Calculated properties

- Zn₂Mg₂STe₂Se (Pm): TPSS energy of mixing from Mg2Zn2STe3 and Mg2Zn2SSe3 in the Pmm2 structure 5.748 meV/atom